DFT results

Task: estimate the PBEsol result for Fe1 Li2 O3 (Cmc2_1) (biaxially strained by +2% in the (100) plane) (remark: doubtful).
Answer: hole eff. mass (directional harmonic avg.) 3.751 m_0